Calculated properties

| Formula | System | Method | Remark | Result |
|---|---|---|---|---|
| O dangling bond on a single Si near the SiO$_{2}$/Si(001) interface (model 2) | 3.4 Å into the amorphous SiO2 from interface 2, total charge 0, reaction: O-H → bare O + H in a nearby bond | HSE06 + transition-state theory with a kT/h prefactor | one path at one site in one model; an end point may not be fully relaxed; not checked against measurements | log10 of the zero-point-energy-corrected forward reaction frequency in Hz (s⁻¹) at 125 °C -32.2; log10 of the zero-point-energy-corrected forward reaction frequency in Hz (s⁻¹) at 400 °C -13.6 |
| an O vacancy near the interface of amorphous SiO2 on amorphous InGaZnO4 | 3.3 Å into the amorphous InGaZnO4 from interface 1, total charge +2, reaction: H in the O vacancy + H on a nearby anion → the vacancy + H2 | HISS + transition-state theory with a kT/h prefactor | one path at one site in one model; not checked against measurements | log10 of the zero-point-energy-corrected forward reaction frequency in Hz (s⁻¹) at 125 °C -5.1; log10 of the zero-point-energy-corrected forward reaction frequency in Hz (s⁻¹) at 400 °C 2.5; log10 k_−1 (k_−1 in s⁻¹, reverse step, ZPE-corrected) at 125 °C 8.8; log10 k_−1 (k_−1 in s⁻¹, reverse step, ZPE-corrected) at 400 °C 10.7 |